Computed values

K2Na2O(O2) (Immm) by r²SCAN+rVV10 => magnetic moment 0.00 Bohr magnetons per atom
elpasolite K2NaCrF6 by r²SCAN => ρ 3.18 g cm⁻³, energy relative to the most stable decomposition products -43 meV atom⁻¹, cohesive energy of the solid 4.32 eV per atom
FrRaBiThO6 (F-43m) by r²SCAN => volume 17.6 Å^3/atom
CuPdCr4S8 (F-43m) by r²SCAN linear response => magnon bandwidth from linear-response theory 148 meV, θCW (linear response) 520 K, Curie temperature TC in the mean-field approximation (linear-response method) 520 K
NbCo3Pd4 (P4/mmm) by r²SCAN => volume 13.8 Å^3/atom
VOBrF (P4mm) by r²SCAN+U => largest altermagnetic band splitting 0.05 eV, average AM spin splitting 0.008 eV, energy gain of the most stable altermagnetic configuration over the lowest non-altermagnetic one 4.7 meV per magnetic atom
K4PtS2 (R-3m) by HSE06 => formation enthalpy -0.98 eV per atom
Cu2Be3Te4 (P-43m) by r²SCAN => volume 22.1 Å^3/atom
NaLaOsH6 (F-43m) by HSE06 => computed direct gap Eg^dir 3.93 eV
Pr2Zn3 (Immm) by PBE (remark: 4f moments left out) => magnetic moment 0.00 Bohr magnetons per atom
BeMnAlO4 (P2_1/c) by r²SCAN+U => site magnetic moment (max.) 3.31 Bohr magnetons, magnetization 0.00 T, ferromagnetic stabilization energy relative to the lowest competing magnetic order -7.1 meV per magnetic atom
NiBeSi (F-43m) by PBE => ρ 4.41 g cm⁻³, energy relative to the most stable decomposition products 114 meV atom⁻¹, cohesive energy of the solid 4.61 eV per atom, electronic density of states at the Fermi level N(EF) 0.41 per eV per atom
Co3Sb2O6 (I-43m) by r²SCAN+U => ρ 4.57 g cm⁻³
PN2H (P212121) by PBE => volume 10.0 Å^3/atom
Ni2CoTeO6 (R-3) by r²SCAN => magnetic moment 0.00 Bohr magnetons per atom
HeAl2F6 (Fd-3m), start: r²SCAN by G0W0@r²SCAN => min. Eg^dir (G0W0, r2SCAN start) 14.89 eV, difference between the direct and fundamental band gaps (G0W0 from r2SCAN) 0.44 eV
Ba3Ge2N2 (P21/m) by PBE => ρ 5.27 g cm⁻³, energy relative to the most stable decomposition products -16 meV atom⁻¹, cohesive energy of the solid 3.99 eV per atom, electronic density of states at the Fermi level N(EF) 0.22 per eV per atom
Fe3Ge (Pm-3m) by r²SCAN => modulus of elasticity in shear 74 GPa, elastic modulus 194 GPa
AlTiTaO6 (Cm) by r²SCAN => formation enthalpy -3.16 eV per atom
HgUO4 (Cmmm) by r²SCAN => formation enthalpy -2.29 eV per atom
SrSO4·H2O (P3_2) by r²SCAN+rVV10 => volume 11.2 Å^3/atom
Ba4U2Sb3S3 (P-6m2) by r²SCAN => ρ 5.97 g cm⁻³, energy relative to the most stable decomposition products 44 meV atom⁻¹, cohesive energy of the solid 4.58 eV per atom, electronic density of states at the Fermi level N(EF) 0.31 per eV per atom
MnFeS2 (P-42c) by r²SCAN => formation enthalpy -0.81 eV per atom
PbMg2I6 (P-31m) by HSE06+D3 => computed electronic band gap 3.68 eV